Task: estimate the DFT-HSE06 result for Vac$_\text{Ga}$ in GaN (charge -1, spin 1, about Cs symmetry, nucleus: N with 3 Ga at 1.92 to 1.93 Å, with the most spin, mean of 2 alike).
Answer: principal ¹⁴N hyperfine value (smallest in size) -0.34 MHz, principal ¹⁴N hyperfine value (middle in size) -0.48 MHz, principal ¹⁴N hyperfine value (largest in size) 56.9 MHz and core-polarization part of the isotropic ¹⁴N hyperfine coupling -19.5 MHz

Q: What does ωB97X-D3(BJ) give for gaseous SnCl2Br2⁻ (doublet, anion of: dibromodichlorotin)?
A: The Sn-Cl distance (center to ligand) is 2.386 Å, the Sn-Br distance (center to ligand) is 2.647 Å, the Br-Sn-Br angle is 146 degrees, the Br-Sn-Cl angle is 101 degrees and the Cl-Sn-Cl angle is 100 degrees.

Q: What does PBE0-D3(BJ)/SMD//B3LYP-D4 with 12 explicit outer waters give for the aqueous half-reaction [Ru(C2H3N3)(H2O)5]³⁺ + e⁻ ⇌ [Ru(C2H3N3)(H2O)5]²⁺ (ligand, in any protonation state: 1,2,4-triazole) (remark: the method's mean absolute error on like measurements is 0.19 V)?
A: The standard reduction potential vs SHE is 0.26 V.

Q: What does scalar-relativistic LDA give for the Ti–Ta pair (neutral atoms, isolated) (pair energy minus the sum of the isolated-atom energies, lowest state found) (remark: not checked against measurements; lacks spin-orbit coupling, which matters here)?
A: The interaction energy (1 Å apart) is 122.8 eV, the interaction energy (1.1 Å apart) is 73.12 eV, the interaction energy (1.2 Å apart) is 42.30 eV, the interaction energy (1.3 Å apart) is 22.99 eV, the interaction energy (1.4 Å apart) is 11.04 eV and the interaction energy (1.5 Å apart) is 3.884 eV.

Task: estimate the r2SCAN + Boltzmann transport with a constant mean free path result for tetragonal RuSn$_{2}$ in I4/mcm, tetragonal (r2SCAN-relaxed structure) (remark: not checked against measurements).
Answer: transverse orbital magnetoresistance Δρ/ρ (averaged over three axes, with field times mean free path at 100 T nm) 2.2 %, transverse orbital magnetoresistance Δρ/ρ (averaged over three axes, with field times mean free path at 1000 T nm) 45 %, longitudinal orbital magnetoresistance Δρ/ρ (averaged over three axes, with field times mean free path at 100 T nm) 2.0 % and longitudinal orbital magnetoresistance Δρ/ρ (averaged over three axes, with field times mean free path at 1000 T nm) 27 %

Q: What does r2SCAN + transition-state theory with r2SCAN vibrations give for tetragonal Mo$_{5}$Si$_{3}$ in I4/mcm, tetragonal (0.2 atomic percent excess molybdenum) (remark: this method missed its lab check on diffusion in compounds; a lower path may exist)?
A: The Arrhenius activation energy at 300 °C of the net-transport (not tracer) diffusivity of whole formula units (in the basal plane) is 5.35 eV, the log10 of the net-transport (not tracer) diffusivity of whole formula units in cm²/s at 100 °C (in the basal plane) is -72.2, the log10 of the net-transport (not tracer) diffusivity of whole formula units in cm²/s at 300 °C (in the basal plane) is -47.0, the log10 of the net-transport (not tracer) diffusivity of whole formula units in cm²/s at 400 °C (in the basal plane) is -40.0, the prefactor of the net-transport (not tracer) diffusivity of whole formula units (in the basal plane) is 1 cm²/s and the activation volume of the net-transport (not tracer) diffusivity of whole formula units (in the basal plane) is 1.24 atomic volumes.

Task: estimate the r2SCAN+rVV10 result for a surface Ru atom (bonded to 9 Ru, and to Cl of the adsorbate; level with the adsorbate-free surface's top heavy atom; one of 3 alike) beside the adsorbed product of the step HfCl4 → HfCl3* + Cl* on bare Ru(0001) slab (adsorption density 0.99 nm⁻²) (remark: the product may have lower forms).
Answer: shortest bond length Ru-Ru 2.59 Å, longest bond length Ru-Ru 2.73 Å and bond length Ru-Cl (to the adsorbate) 2.47 Å

Q: What does DD-PBE0 on HSE06 geometries give for an O$_\text{i}$-Vac$_\text{Si}$ pair in β-Si$_{3}$N$_{4}$ (charge +3, spin 1/2, about C1 symmetry, nucleus: Si with 4 N at 1.72 to 1.83 Å, 2.74 Å from the atom with the most spin) (remark: the isotropic part lacks core polarization)?
A: The isotropic ²⁹Si hyperfine coupling a is -19.7 MHz and the axial ²⁹Si hyperfine coupling b (A∥ = a + 2b) is -2.79 MHz.